formula & symmetry & functional & result \\
\hline
V4AuCuC2 & #187 & r2SCAN & density of states within about 0.2 eV of the Fermi energy 0.679 states/eV per atom \\
FePt2Hg & #123 & optB88-vdW & density of states within about 0.2 eV of the Fermi energy 0.651 states/eV per atom; mean magnitude of the group velocity on the Fermi surface 4.629 10⁵ m/s; spin polarization near E_F -52.30 %; maximum spin magnetic moment on a single atom 3.011 Bohr magnetons \\